## gaseous PtI2, name: platinum diiodide
PBE0-D3(BJ)//ωB97X-D3(BJ) results
remark: not checked against measurements; probably a little low, as the bonds to iodine come out too short
vertical first electron affinity: 3.32 eV
vertical electron detachment energy of the anion: 3.50 eV

## gaseous GeF2I2, name: difluorodiiodogermane
r²SCAN-D4//ωB97X-D3(BJ) results
remark: not checked against measurements; probably a little low, as the bonds to iodine come out too short
vertical first electron affinity: 1.22 eV
vertical electron detachment energy of the anion: 3.37 eV

## gaseous Sc(OMe), name: methoxoscandium
ωB97M-V//ωB97X-D3(BJ) results
remark: not checked against measurements
vertical first electron affinity: 0.22 eV
adiabatic electron affinity (AEA): 0.42 eV

## gaseous NiBr, name: nickel monobromide
PBE0-D3(BJ)//ωB97X-D3(BJ) results
remark: not checked against measurements; the double hybrid and the other functionals disagree
vertical first electron affinity: 1.39 eV

## gaseous TiCl3(NH3), name: amminetrichlorotitanium
ωB97M-V//ωB97X-D3(BJ) results
remark: not checked against measurements
vertical first electron affinity: 0.92 eV
adiabatic electron affinity (AEA): 1.56 eV
vertical electron detachment energy of the anion: 2.07 eV

## gaseous SiClBr2I, name: dibromochloroiodosilane
PBE0-D3(BJ)//ωB97X-D3(BJ) results
remark: not checked against measurements
vertical first electron affinity: 0.32 eV
adiabatic electron affinity (AEA): 1.48 eV
vertical electron detachment energy of the anion: 2.85 eV

## gaseous Mo(CO)3, name: tricarbonylmolybdenum
CCSD(T)//ωB97X-D3(BJ) results
remark: not checked against measurements
vertical first electron affinity: 1.27 eV
adiabatic electron affinity (AEA): 1.36 eV
vertical electron detachment energy of the anion: 1.35 eV

## gaseous NiI2, name: nickel diiodide
PBE0-D3(BJ)//ωB97X-D3(BJ) results
remark: not checked against measurements; not a one-electron transition, so may not be a spectrum's first strong band; probably a little low, as the bonds to iodine come out too short
vertical first electron affinity: 3.15 eV
vertical electron detachment energy of the anion: 3.22 eV

## gaseous Cl2, name: chlorine
CCSD(T)//ωB97X-D3(BJ) results
remark: not checked against measurements
vertical first electron affinity: 0.65 eV
vertical electron detachment energy of the anion: 3.91 eV

## gaseous IrI3, name: iridium triiodide
CCSD(T)//ωB97X-D3(BJ) results
remark: not checked against measurements; a ground state's spin is unsure; probably a little low, as the bonds to iodine come out too short
vertical first electron affinity: 2.69 eV
vertical electron detachment energy of the anion: 3.45 eV

## gaseous Fe(acac), name: (acetylacetonato)iron
PBE0-D3(BJ)//ωB97X-D3(BJ) results
remark: not checked against measurements; a ground state's spin is unsure; not a one-electron transition, so may not be a spectrum's first strong band
vertical first electron affinity: 0.46 eV

## gaseous ZrCl3I, name: trichloroiodozirconium
r²SCAN-D4//ωB97X-D3(BJ) results
remark: not checked against measurements; probably a little low, as the bonds to iodine come out too short
vertical first electron affinity: 1.14 eV
vertical electron detachment energy of the anion: 2.04 eV

## gaseous GaI2, name: gallium diiodide
B2GP-PLYP-D3(BJ)//ωB97X-D3(BJ) results
remark: not checked against measurements; probably a little low, as the bonds to iodine come out too short
vertical first electron affinity: 2.36 eV
vertical electron detachment energy of the anion: 3.40 eV

## gaseous Al(CF3)Cl2, name: dichloro(trifluoromethyl)aluminium
CCSD(T)//ωB97X-D3(BJ) results
remark: not checked against measurements
vertical first electron affinity: 0.15 eV
adiabatic electron affinity (AEA): 1.65 eV
vertical electron detachment energy of the anion: 2.83 eV

## gaseous VI, name: vanadium monoiodide
CCSD(T)//ωB97X-D3(BJ) results
remark: not checked against measurements; probably a little low, as the bonds to iodine come out too short
vertical first electron affinity: 1.29 eV

## gaseous SiOFBr, name: bromofluorooxosilicon
r²SCAN-D4//ωB97X-D3(BJ) results
remark: not checked against measurements
vertical first electron affinity: 0.58 eV
adiabatic electron affinity (AEA): 1.92 eV
vertical electron detachment energy of the anion: 3.08 eV

## gaseous PdI2, name: palladium diiodide
r²SCAN-D4//ωB97X-D3(BJ) results
remark: not checked against measurements; probably a little low, as the bonds to iodine come out too short
vertical first electron affinity: 2.40 eV
vertical electron detachment energy of the anion: 3.70 eV

## gaseous Hf(MeCp)(NMe2), name: (dimethylamido)(methylcyclopentadienyl)hafnium
B2GP-PLYP-D3(BJ)//ωB97X-D3(BJ) results
remark: not checked against measurements; a ground state's spin is unsure; spin-contaminated
vertical first electron affinity: 0.24 eV
adiabatic electron affinity (AEA): 0.33 eV

## gaseous TiI3, name: titanium triiodide
PBE0-D3(BJ)//ωB97X-D3(BJ) results
remark: not checked against measurements; probably a little low, as the bonds to iodine come out too short
vertical first electron affinity: 2.12 eV
vertical electron detachment energy of the anion: 2.78 eV

## gaseous Ir(NMe2), name: (dimethylamido)iridium
CCSD(T)//ωB97X-D3(BJ) results
remark: not checked against measurements; spin-contaminated
vertical first electron affinity: 0.90 eV

## gaseous Hhfac, name: hexafluoroacetylacetone (enol)
B2GP-PLYP-D3(BJ)//ωB97X-D3(BJ) results
remark: not checked against measurements
vertical first electron affinity: 1.00 eV
vertical electron detachment energy of the anion: 1.94 eV

## gaseous BaI2, name: barium diiodide
r²SCAN-D4//ωB97X-D3(BJ) results
remark: not checked against measurements; probably a little low, as the bonds to iodine come out too short
vertical first electron affinity: 1.02 eV
vertical electron detachment energy of the anion: 1.12 eV